DFT results

According to r2SCAN ΔSCF on r2SCAN+rVV10 geometries, an F atom (bonded to C, and to Si of the surface) of intact adsorbed octafluorocyclobutane on bare (0001)-oriented β-Si3N4 surface (coverage = 0.67/nm2) (remark: not checked against measurements; the surface is metastable, as it has a lower form; at best metastable, as a reacted form is lower) has a core-level F 1s binding-energy shift (relative to F bonded to C in gaseous C4F8) of 0.11 eV, an initial-state part of the F 1s shift (relative to F bonded to C in gaseous C4F8) of 2.11 eV and a final-state (screening) part of the F 1s shift (relative to F bonded to C in gaseous C4F8) of -2.00 eV.

According to rev-vdW-DF2//r2SCAN+rVV10, the removal of one surface atom as SiI2(g) on Si(110), H-capped at every top Si atom, with I in place of 2.4 H per nm² (surface unit cell of 1.25 nm²) (remark: not checked against measurements; an upper bound) has a removal energy (at the easiest site found, with any ligands taken from the surface) of 5.10 eV.

At the LAK on r2SCAN geometries level, a Zn atom (bonded to 4 O; 3.61 Å from the defect) (the lower in coupling of 2 such) at an O vacancy holding two H (charge 0; as two H on metals; the missing O was bonded to 2 Ga and 1 Zn; nearest metals Zn at 1.7 Å, Ga at 2.3 Å, Ga at 2.3 Å, Zn at 3.4 Å and Ga at 3.4 Å) in amorphous gallium-zinc oxide (1:2 Ga:Zn) (remark: such values missed their lab check; a learned potential made the glass) shows a quadrupole coupling C_Q of ⁶⁷Zn of -15.6 MHz.

According to BEEF-vdW on rescaled rev-vdW-DF2 geometries, Zr in place of one Ti atom 1.3 Å below the Al-terminated γ-TiAl(110) surface (indices of the four-atom cell) (remark: the same calculation in rev-vdW-DF2 missed its lab check on pure metals) has a substitution energy (Zr taken from solid Zr, Ti returned to solid Ti) of 0.02 eV and a segregation energy (from the like site 4.2 Å deep, negative if this site is favored) of -0.09 eV.